Ag2CdSiTeSe3 [Cm]
functional: r2SCAN+rVV10
electron density-of-states effective mass: 0.12 m0
CB effective density of states at 300 K: 1.1e+18 per cm³
spacing of the two lowest CBs: 1.45 eV
mh: 0.82 m0
hole DOS mass mdh: 2.2 m0
hole effective density of states (Nv) at 300 K: 8.2e+19 per cm³

Tutton's salt Tl₂Co(SO₄)₂·6H₂O
functional: r2SCAN+U
electron density-of-states effective mass: 20 m0
CB effective density of states at 300 K: 2.2e+21 per cm³
ΔE to next CB (same spin): 0.00 eV
separation between the spin-up and spin-down conduction band minima: 0.66 eV
hole DOS mass mdh: 18 m0
hole effective density of states (Nv) at 300 K: 1.9e+21 per cm³

β-cryolite (sodium hexafluoroaluminate) [Immm]
functional: r2SCAN
electron density-of-states effective mass: 0.59 m0
CB effective density of states at 300 K: 1.1e+19 per cm³
spacing of the two lowest CBs: 4.28 eV
mh: 4.8 m0
hole DOS mass mdh: 12 m0
hole effective density of states (Nv) at 300 K: 1.1e+21 per cm³

bismuth tungstate [P4₂/mnm]
functional: r2SCAN
electron density-of-states effective mass: 1.1 m0
CB effective density of states at 300 K: 2.9e+19 per cm³
spacing of the two lowest CBs: 0.00 eV
mh: 0.54 m0
hole DOS mass mdh: 0.84 m0
hole effective density of states (Nv) at 300 K: 1.9e+19 per cm³

LiRaH3 [Pm-3m]
functional: r2SCAN
electron density-of-states effective mass: 0.70 m0
CB effective density of states at 300 K: 1.5e+19 per cm³
spacing of the two lowest CBs: 2.65 eV
mh: 0.52 m0
hole DOS mass mdh: 1.1 m0
hole effective density of states (Nv) at 300 K: 2.9e+19 per cm³

C8H24AsInSi2 [P-1]
functional: r2SCAN+rVV10
electron density-of-states effective mass: 0.54 m0
CB effective density of states at 300 K: 9.8e+18 per cm³
spacing of the two lowest CBs: 0.39 eV
mh: 22 m0
hole DOS mass mdh: 11 m0
hole effective density of states (Nv) at 300 K: 9.4e+20 per cm³

CrTi₃Sn₂(PO₄)₆ [R3]
functional: r2SCAN+U
electron density-of-states effective mass: 16 m0
CB effective density of states at 300 K: 1.6e+21 per cm³
ΔE to next CB (same spin): 0.19 eV
separation between the spin-up and spin-down conduction band minima: 0.26 eV
hole DOS mass mdh: 17 m0
hole effective density of states (Nv) at 300 K: 1.8e+21 per cm³

EuSnSi3O9 [P-6c2]
functional: r2SCAN
electron density-of-states effective mass: 0.43 m0
CB effective density of states at 300 K: 7e+18 per cm³
ΔE to next CB (same spin): 1.50 eV
separation between the spin-up and spin-down conduction band minima: 0.11 eV
hole DOS mass mdh: 34 m0
hole effective density of states (Nv) at 300 K: 4.9e+21 per cm³

C₈H₉NO₂ [P2₁/c]
functional: r2SCAN+rVV10
electron density-of-states effective mass: 9.8 m0
CB effective density of states at 300 K: 7.7e+20 per cm³
spacing of the two lowest CBs: 0.00 eV
mh: 4.0 m0
hole DOS mass mdh: 5.1 m0
hole effective density of states (Nv) at 300 K: 2.9e+20 per cm³

lithium silver lanthanum chloride (Li₂AgLaCl₆) [R3]
functional: r2SCAN
electron density-of-states effective mass: 44 m0
CB effective density of states at 300 K: 7.4e+21 per cm³
spacing of the two lowest CBs: 0.03 eV
mh: 5.4 m0
hole DOS mass mdh: 7.1 m0
hole effective density of states (Nv) at 300 K: 4.8e+20 per cm³

Cs₂VH₄F₁₀ [P2₁/c]
functional: r2SCAN+U
electron density-of-states effective mass: 24 m0
CB effective density of states at 300 K: 2.9e+21 per cm³
ΔE to next CB (same spin): 0.00 eV
separation between the spin-up and spin-down conduction band minima: 0.75 eV
hole DOS mass mdh: 19 m0
hole effective density of states (Nv) at 300 K: 2.1e+21 per cm³

lanthanum sulfide chloride [P4/nmm]
functional: r2SCAN+rVV10
electron density-of-states effective mass: 3.0 m0
CB effective density of states at 300 K: 1.3e+20 per cm³
spacing of the two lowest CBs: 0.05 eV
mh: 1.0 m0
hole DOS mass mdh: 4.0 m0
hole effective density of states (Nv) at 300 K: 2e+20 per cm³

calcium gold fluoride (CaAuF₅) [P-1]
functional: r2SCAN
electron density-of-states effective mass: 11 m0
CB effective density of states at 300 K: 9.2e+20 per cm³
spacing of the two lowest CBs: 2.96 eV
mh: 6.8 m0
hole DOS mass mdh: 11 m0
hole effective density of states (Nv) at 300 K: 9.1e+20 per cm³

platinum chromium hafnium oxide (PtCrHfO₆) [P4₂nm]
functional: r2SCAN
electron density-of-states effective mass: 2.7 m0
CB effective density of states at 300 K: 1.1e+20 per cm³
ΔE to next CB (same spin): 0.00 eV
separation between the spin-up and spin-down conduction band minima: 0.94 eV
mh: 1.3 m0
hole DOS mass mdh: 1.3 m0

BaMn₂O(PO₄)₂ [C2]
functional: r2SCAN+U
electron density-of-states effective mass: 18 m0
CB effective density of states at 300 K: 1.8e+21 per cm³
ΔE to next CB (same spin): 0.44 eV
separation between the spin-up and spin-down conduction band minima: 1.66 eV
mh: 8.7 m0
hole DOS mass mdh: 6.6 m0

C₁₂H₁₇BrO₂ [P-1]
functional: r2SCAN+rVV10
electron density-of-states effective mass: 12 m0
CB effective density of states at 300 K: 9.8e+20 per cm³
spacing of the two lowest CBs: 0.04 eV
mh: 38 m0
hole DOS mass mdh: 11 m0
hole effective density of states (Nv) at 300 K: 9.7e+20 per cm³

calcium yttrium ruthenium oxide (Ca₂YRuO₆) [P2₁/c]
functional: r2SCAN
electron density-of-states effective mass: 2.2 m0
CB effective density of states at 300 K: 8.5e+19 per cm³
ΔE to next CB (same spin): 0.24 eV
mh: 4.1 m0
hole DOS mass mdh: 4.0 m0
hole effective density of states (Nv) at 300 K: 2e+20 per cm³

C₂₀H₂₂B₂N₂O₁₄ [P-1]
functional: r2SCAN+rVV10
electron density-of-states effective mass: 6.0 m0
CB effective density of states at 300 K: 3.7e+20 per cm³
spacing of the two lowest CBs: 0.54 eV
mh: 3.4 m0
hole DOS mass mdh: 5.4 m0
hole effective density of states (Nv) at 300 K: 3.2e+20 per cm³

K3ZnB5O10 [P21/c]
functional: r2SCAN
electron density-of-states effective mass: 0.57 m0
CB effective density of states at 300 K: 1.1e+19 per cm³
spacing of the two lowest CBs: 0.16 eV
mh: 13 m0
hole DOS mass mdh: 12 m0
hole effective density of states (Nv) at 300 K: 1e+21 per cm³

cesium neodymium terbium telluride (Cs₂NdTbTe₄) [P-3m1]
functional: r2SCAN+rVV10
electron density-of-states effective mass: 1.2 m0
CB effective density of states at 300 K: 3.5e+19 per cm³
spacing of the two lowest CBs: 0.22 eV
mh: 0.68 m0
hole DOS mass mdh: 2.3 m0
hole effective density of states (Nv) at 300 K: 8.6e+19 per cm³

RaMn₂O(PO₄)₂ [C2]
functional: r2SCAN+U
electron density-of-states effective mass: 15 m0
CB effective density of states at 300 K: 1.4e+21 per cm³
ΔE to next CB (same spin): 0.56 eV
separation between the spin-up and spin-down conduction band minima: 1.84 eV
mh: 21 m0
hole DOS mass mdh: 9.0 m0

C₁₀H₁₀Cl₄MnN₂ [C2/c]
functional: r2SCAN+rVV10
electron density-of-states effective mass: 9.0 m0
CB effective density of states at 300 K: 6.8e+20 per cm³
ΔE to next CB (same spin): 0.00 eV
hole DOS mass mdh: 20 m0
hole effective density of states (Nv) at 300 K: 2.2e+21 per cm³
separation of the two highest valence bands in the VBM spin channel: 0.18 eV

potassium lithium iridium chloride (KLiIrCl₆) [P-31c]
functional: r2SCAN+rVV10
electron density-of-states effective mass: 8.2 m0
CB effective density of states at 300 K: 5.9e+20 per cm³
ΔE to next CB (same spin): 0.00 eV
separation between the spin-up and spin-down conduction band minima: 2.37 eV
mh: 7.0 m0
hole DOS mass mdh: 4.9 m0

zinc aluminum bromide (ZnAl₂Br₈) [C2/m]
functional: r2SCAN+rVV10
electron density-of-states effective mass: 0.78 m0
CB effective density of states at 300 K: 1.7e+19 per cm³
spacing of the two lowest CBs: 0.94 eV
mh: 3.0 m0
hole DOS mass mdh: 6.1 m0
hole effective density of states (Nv) at 300 K: 3.7e+20 per cm³